Calculated properties

Within r²SCAN, the (10-11) surface of Ta4Mo [R-3m] (11.5 Å film) is found to have a density of states within about 0.2 eV of the Fermi level of 0.970 states/eV per atom.

Within GGA-PBEsol, the neutral V_{O} defect (next to 1 Nb) in La2NbO5 [I4/m, #87] (relative to the pure elements, supercell of 32 atoms) (remark: doubtful) is found to have a formation energy of 4.64 eV.

Within LDA, the Zn_{Ni} defect (site 1 of 5) in Fe5Pt4Ni7 [Pmmm, #47] (14.3% Zn substitution) is found to have a density of states within about 0.4 eV of the Fermi level of 1.037 states/eV per atom, a spin polarisation near the Fermi level of -43.42 %, a net spin moment of the cell of 18.71 μB and a largest spin moment on one atom of 2.834 μB.

a Ta4In(001) slab [I4/m, #87] (5.2 Å thin film) was studied in HSE, where its work function equals 3.64 eV.

Within MEAM (force field), MnFeCo6Ni6 [P-6, #174] is found to have a volume of 11.2 Å³/atom.

Within r²SCAN, a BaIrNiSi2(100) slab [I-4m2, #119] (4.0 Å thin film) is found to have a surface energy of 1.27 J/m2.

CuNb2Sb3 [P-4m2, #115] was studied in r²SCAN, where its volume equals 19.8 Å³/atom.

Within r²SCAN, MgVN2 [R-3m] is found to have a lattice constant a of 2.928 Å, a lattice constant c of 14.89 Å, a density of 4.652 g/cm³, a mean distance to the nearest neighbour of 2.069 Å and a shortest distance between two atoms of 2.038 Å.

Within r²SCAN, the Hf_{La} defect in tetragonal LaVO4 [I4_1/amd, #141] (substitution level 1/8) is found to have a lattice constant a of 7.371 Å, a lattice constant c of 6.490 Å, a mean distance from the doped site to its 8 nearest neighbours of 2.258 Å and a change in volume per atom of -3.360 %.

a CuInSn(110) slab [F-43m, #216] (4.5 Å thin film) was studied in r²SCAN (remark: doubtful), where its density of states within about 0.2 eV of the Fermi level equals 0.306 states/eV per atom.

MoPb3O8 [Immm, #71] was studied in HSE, where its calculated band gap equals 0.00 eV.

Within rVV10, the As_{S} defect (site 3 of 4) in ordered SnS1.6Se0.4 [P-3m1, #164] (substitution level 1/24) (remark: doubtful) is found to have a substitution energy of 1.82 eV.